First-principles data

| compound | space group | method | calculated E<sub>gap</sub> [eV] |
|---|---|---|---|
| Si<sub>2</sub>(CN<sub>2</sub>)N<sub>2</sub> | Aea2, orthorhombic | hybrid DFT (HSE06) | 5.8 |
| Tl<sub>2</sub>MnV<sub>2</sub>Te<sub>6</sub> | C2/m, monoclinic | hybrid DFT (HSE06) | 0.0 |